{"formula": "CdCaOS", "sg": "P6_3mc, #186", "case": "+1.5% uniaxial strain parallel to [0001]", "xc": "SCAN", "conduction-band effective mass [m0]": 0.29}
{"formula": "ZrSrN2", "sg": "I-42d, #122", "case": "P = 1.5 GPa", "xc": "HSE06 hybrid DFT", "conduction-band effective mass [m0]": 0.53}
{"formula": "MgHgTe2", "sg": "Pmn21", "case": "+1.5% uniaxial strain along [010], other dimensions held", "xc": "DFT (PBEsol)", "conduction-band effective mass [m0]": 0.07}
{"formula": "SnSbSe", "sg": "Pnna, #52", "case": "fixed SnAsSe cell", "xc": "rev-vdW-DF2", "conduction-band effective mass [m0]": 0.19}
{"formula": "KFr3Br4", "sg": "Cmmm, #65", "case": "+1.5% uniaxial strain parallel to [010]", "xc": "v2-sregTM", "conduction-band effective mass [m0]": 0.37}
{"formula": "ordered Cs0.5Rb0.5O", "sg": "C2/c, #15", "xc": "DFT-LDA", "conduction-band effective mass [m0]": 0.88}
{"formula": "CS2", "sg": "Pnma, #62", "xc": "HSE06+D3", "conduction-band effective mass [m0]": 1.53}
{"formula": "ordered InBr0.8I0.2", "sg": "C2/m, #12", "xc": "r2SCAN meta-GGA", "remark": "doubtful", "conduction-band effective mass [m0]": 0.28}
{"formula": "CaRbSbCl6", "sg": "P312, #149", "xc": "HSE06 hybrid DFT", "conduction-band effective mass [m0]": 1.21}
{"formula": "MnSrSeO6", "sg": "P312, #149", "xc": "TM", "conduction-band effective mass [m0]": 0.82}
{"formula": "Lu2S3", "sg": "R-3m, #166", "xc": "HSE06+D3", "conduction-band effective mass [m0]": 0.57}
{"formula": "SiCl3At", "sg": "Pmn2_1, #31", "case": "fixed SiBr3At cell", "xc": "rev-vdW-DF2", "conduction-band effective mass [m0]": 0.74}
{"formula": "ScB4P5", "sg": "I-4, #82", "xc": "DFT (PBEsol)", "remark": "doubtful", "conduction-band effective mass [m0]": 0.61}
{"formula": "Sc2LuYO6", "sg": "P-3m1, #164", "xc": "DFT-LDA", "conduction-band effective mass [m0]": 0.89}
{"formula": "C11H13ClN2O", "sg": "P-1", "case": "+1.5% uniaxial strain along [100]", "xc": "r2SCAN+D3(BJ)", "remark": "doubtful", "conduction-band effective mass [m0]": 5.27}
{"formula": "CNAS (Ca3Al3Si2NbO14)", "xc": "DFT (PBEsol)", "remark": "doubtful", "conduction-band effective mass [m0]": 2.50}
{"formula": "ordered MgSnTe0.75S0.25Se", "sg": "P1, #1", "xc": "GLLB-SC", "conduction-band effective mass [m0]": 0.33}
{"formula": "CaNaSb", "sg": "F-43m, #216", "xc": "N12", "conduction-band effective mass [m0]": 0.55}
{"formula": "RbNa2AgO2", "sg": "I4/mmm", "xc": "r2SCAN meta-GGA", "conduction-band effective mass [m0]": 0.69}
{"formula": "TiMgNa2S4", "sg": "I-42m, #121", "xc": "HSE06 hybrid DFT", "conduction-band effective mass [m0]": 1.37}
{"formula": "C12H14N4O6Cd", "sg": "P-1, #2", "xc": "rVV10", "conduction-band effective mass [m0]": 1.85}
{"formula": "C4O2S4", "sg": "P2_1/c, #14", "xc": "HISS", "conduction-band effective mass [m0]": 1.74}
{"formula": "CdSiN2", "sg": "I-42d, #122", "case": "(001) biaxial strain, ε = -1.2%", "xc": "HSE06 hybrid DFT", "conduction-band effective mass [m0]": 0.34}
{"formula": "Ag2InYBa2S2Se4", "sg": "C2/m, #12", "case": "-0.75% uniaxial strain parallel to [100]", "xc": "DFT (PBEsol)", "conduction-band effective mass [m0]": 0.18}
{"formula": "C2H6IP", "sg": "Pbca", "xc": "rVV10", "conduction-band effective mass [m0]": 1.51}
{"formula": "MnCdSe2", "sg": "Cm, #8", "case": "(001) biaxial strain, ε = -1.6%", "xc": "r2SCAN meta-GGA", "conduction-band effective mass [m0]": 0.18}
{"formula": "LiCuAlGaSe4", "sg": "Ama2", "xc": "r2SCAN meta-GGA", "conduction-band effective mass [m0]": 0.16}
{"formula": "α-cristobalite GeO2", "sg": "P41212", "case": "-2.4% uniaxial strain along [110], other dimensions held", "xc": "PBEsol+D3(BJ)", "conduction-band effective mass [m0]": 0.40}
{"formula": "LuClAt2", "sg": "R3m, #160", "xc": "HSE06+D3", "conduction-band effective mass [m0]": 0.33}
{"formula": "Tl2SnCl6", "sg": "Fm-3m", "case": "+1.5% biaxial strain in the (001) plane", "xc": "MS2", "conduction-band effective mass [m0]": 0.51}
{"formula": "C6H4BCl3N2Se", "sg": "C2/m, #12", "case": "P = 1.5 GPa", "xc": "r2SCAN+D3(BJ)", "conduction-band effective mass [m0]": 2.54}
{"formula": "InSH", "sg": "Pm, #6", "case": "+1% uniaxial strain parallel to [001]", "xc": "DFT-LDA", "conduction-band effective mass [m0]": 0.29}